Simulation summary

formula  space group  method  remark  SnN2–SnP2 mixing energy (Pa-3 endmembers as reference) [meV per atom]
Sn4P5N3  #146  DFT (r2SCAN)  doubtful  78.29